Computed values

Q: What does DFT (r2SCAN) give for an O atom (bonded to 1 In, 1 Ga and 1 Zn; 2.71 Å from the defect) at interstitial H (charge -1; as H on metal; nearest metals In at 1.8 Å, In at 2.0 Å, Ga at 3.0 Å, Ga at 3.0 Å and In at 3.1 Å) in amorphous InGaZnO4 (a-InGaZnO4) (remark: not checked against measurements; a learned potential made the glass; usually not the lowest form at this charge; includes a lasting rearrangement of the glass; without the cell's charged background, about 0.2 eV higher per unit of positive charge; with the core hole its sign may differ)?
A: The O 1s BE shift (initial state only) vs. mean O BE of the defect-free film is -0.18 eV and the ΔE_B(O 1s, initial state) with respect to the same site in the defect-free cell is 0.07 eV.